Calculated properties

Task: estimate the rev-vdW-DF2 result for Al(C₂H₅)I* dissociating to AlI* + C₂H₅* on Al/Cu-terminated η2 CuAl(001) in the b < c < a axis convention.
Answer: d_TS(Al-C), breaking bond 3.55 Å, magnitude of the TS imaginary frequency with the slab atoms held fixed 53 1/cm, q_Bader(ads) at the TS -0.93 e and zero-point energy contribution to the forward activation barrier -0.02 eV

Task: estimate the rev-vdW-DF2 result for the reaction Al(C2H5)3Cl* + ZrCpCl2* → Zr(C2H5)CpCl2* + Al(C2H5)2Cl* on Al-terminated D023-ZrAl3(110) (remark: further bonds break past the saddle).
Answer: d_TS(Al-C), breaking bond 2.56 Å, carbon-zirconium distance in the activated complex (bond being formed) 2.49 Å, magnitude of the TS imaginary frequency with the slab atoms held fixed 54 1/cm, q_Bader(ads) at the TS -1.14 e and zero-point energy contribution to the forward activation barrier 0.03 eV

Task: estimate the rev-vdW-DF2 result for the reaction Al(C2H5)3* → Al(C2H5)2* + C2H5* on Al/Rh-terminated RhAl(110) precovered with 9.9 F per nm² (1.01 nm² cell) (remark: the layer has a lower arrangement that the search missed; the surface itself rearranges; counts from the reactant's rearranged layer; the top may be too high, as its layer is in a higher form than the reactant's; the search may have missed a lower arrangement of the layer; may include a further rebuilding of the surface).
Answer: d_TS(Al-C), breaking bond 3.14 Å, magnitude of the TS imaginary frequency with the slab atoms held fixed 48 1/cm, q_Bader(ads) at the TS 0.89 e and zero-point energy contribution to the forward activation barrier 0.01 eV